First-principles data

Ba2Ni4Sn3Bi (space group P-4m2) by DFT-HSE06 => heat of formation -0.4 eV/atom